At the PET-OMat-S (machine-learned potential) level, Sr2CoIn2O6 [C2/m, monoclinic] (remark: without LO-TO splitting) shows a top zone-centre optical mode of 615 cm⁻¹.
At the DFT-LDA level, NbSnPtS6 [P3m1, trigonal] (pressurized to 2 GPa) shows a N(E) within ~0.2 eV of EF of 0.270 states/eV per atom.
According to DFT-LDA, Pb2Hg2STe3 [C2/m] has a calculated energy gap of 0.00 eV.
According to rev-vdW-DF2, ScMn2In4 [I4/mmm] (remark: doubtful: it includes the strain energy of another functional's geometry) has a formation energy per atom of 0.07 eV per atom.
At the GGA-PBEsol level, Na2NiCrF7 [Imma, orthorhombic] shows a calculated energy gap of 1.11 eV.
At the HSE level, Cd2SeTe [P4/nmm] (+3% uniaxial strain along [100]) shows a calculated energy gap of 0.00 eV.
At the GGA-PBEsol level, YAgAl [Pnma, orthorhombic] shows a N(E) within ~0.4 eV of EF of 0.645 states/eV per atom, a G_VRH of 43.57 GPa, an E_Hill of 111.6 GPa, an E − E(Imm2) of 10.10 meV atom⁻¹, a Poisson's ratio (Voigt–Reuss–Hill average) of 0.281 and a polycrystalline P-wave velocity of 4.900 km/s.
At the QSGW level, NaScS2 [R-3m, rhombohedral] shows a calculated energy gap of 3.83 eV.